Calculated properties

vdW-DF2 gives Ruddlesden-Popper Fe₂Sr₃O₆ (remark: not the ground state) a density of states within about 0.4 eV of the Fermi level of 0.517 states/eV per atom, a spin polarisation near the Fermi level of -67.40 % and a largest spin moment on one atom of 3.321 μB.

r²SCAN gives a neutral Zr vacancy defect in monoclinic ZrScSr₂O₆ (P2₁/c) (40-atom simulation cell) a density of states within about 0.4 eV of the Fermi level of 0.992 states/eV per atom.

GGA-PBEsol predicts that K substituting for Ra in Ra2YOsO6 (Fm-3m) (1 in 8) (remark: not the ground state; doubtful: the moment doesn't fit the electron count, so bands are partly filled on this k-mesh) has a density of states within about 0.4 eV of the Fermi level of 0.344 states/eV per atom, a spin polarisation near the Fermi level of 41.43 %, a net spin moment of the cell of 9.819 μB and a largest spin moment on one atom of 1.189 μB.

r2SCAN+SOC gives a Cd-on-Zn substitution in tetragonal Zn₄PdPt₂ (I4/mmm) (1 of 16 replaced) a density of states within about 0.4 eV of the Fermi level of 0.272 states/eV per atom.

r2SCAN+D3(BJ) predicts that Y4SnC2Bi (P-6m2) has a density of states within about 0.4 eV of the Fermi level of 0.288 states/eV per atom.

MVS predicts that monoclinic MoNbTa₃S₁₀ (Cm) (remark: doubtful: the average over energy may be far from the value at the Fermi level itself, and can even change the other way) has a density of states within about 0.4 eV of the Fermi level of 0.503 states/eV per atom.

r2SCAN+SOC gives neutral Ir on the In site in tetragonal In₄RhIr₃ (I4/mmm) (32-atom simulation cell) a density of states within about 0.4 eV of the Fermi level of 0.515 states/eV per atom.

LDA gives neutral Ru on the Al site (4-fold site) in rhombohedral Al₄PtRu (R3̄m) (24-atom simulation cell) a density of states within about 0.4 eV of the Fermi level of 0.527 states/eV per atom.

BEEF-vdW gives orthorhombic ZnCo₂Sc (Cmcm) a density of states within about 0.4 eV of the Fermi level of 1.042 states/eV per atom, a spin polarisation near the Fermi level of -22.69 % and a largest spin moment on one atom of 0.247 μB.

HSE12s predicts that Zn substituting for Pd (site 3 of 3) in PtPd5GeSi2 (Amm2) (1 in 20) has a density of states within about 0.4 eV of the Fermi level of 0.141 states/eV per atom.

rVV10 predicts that the neutral Cl self-interstitial in rhombohedral ScHCl (R3̄m) (24-atom simulation cell) has a density of states within about 0.4 eV of the Fermi level of 0.358 states/eV per atom.

optB86b-vdW gives tetragonal Co₂CaB₂N (I4/mmm) a density of states within about 0.4 eV of the Fermi level of 0.671 states/eV per atom, a spin polarisation near the Fermi level of -26.89 % and a largest spin moment on one atom of 0.290 μB.

HSE predicts that a Ru-on-Hf substitution in tetragonal Hf₂Ge (I4/mcm) (1 of 16 replaced) has a density of states within about 0.4 eV of the Fermi level of 0.374 states/eV per atom.

r2SCAN+SOC gives tetragonal AlRh₃ (P4/mbm) a density of states within about 0.4 eV of the Fermi level of 0.809 states/eV per atom.

GGA-PBEsol gives an As-on-Si substitution in hexagonal PdLaSi (P6₃/mmc) (1 of 8 replaced) a density of states within about 0.4 eV of the Fermi level of 0.748 states/eV per atom.

WC gives Zn substituting for Ga (next to 4 Cu, 4 Ga and 2 Pd) in Pd2Cu3Ga8 (Cmmm) (1 in 16) a density of states within about 0.4 eV of the Fermi level of 0.310 states/eV per atom.

r2SCAN+SOC predicts that tetragonal ZnZr₂Y (P4mm) has a density of states within about 0.4 eV of the Fermi level of 1.014 states/eV per atom.

rev-vdW-DF2 predicts that tetragonal Np₄O₄I₃Br (I4mm) (remark: doubtful) has a density of states within about 0.4 eV of the Fermi level of 1.793 states/eV per atom and a spin polarisation near the Fermi level of 99.90 %.

WC gives MnCo4Ga3 (R-3m) a density of states within about 0.4 eV of the Fermi level of 0.622 states/eV per atom and a largest spin moment on one atom of 2.815 μB.

GGA-PBEsol gives Cu substituting for Ir (next to 11 Ir and 1 W) in WIr8 (I4/mmm) (1 in 24) a density of states within about 0.4 eV of the Fermi level of 0.814 states/eV per atom.

GGA-PBEsol gives orthorhombic Sn₂Ni₃Sb (Cmcm) a density of states within about 0.4 eV of the Fermi level of 0.479 states/eV per atom.

r2SCAN+rVV10 predicts that a Co-on-Ni substitution (site 4 of 5) in monoclinic Ni₇PtGe₈ (Cm) (1 of 14 replaced) has a density of states within about 0.4 eV of the Fermi level of 0.299 states/eV per atom.

HSE gives orthorhombic Ga₃Sr₂ (Cmcm) a density of states within about 0.4 eV of the Fermi level of 0.451 states/eV per atom.

r²SCAN predicts that the neutral H interstitial in rhombohedral Pd₃SbO₈ (R3̄m) (24-atom simulation cell) has a density of states within about 0.4 eV of the Fermi level of 0.272 states/eV per atom.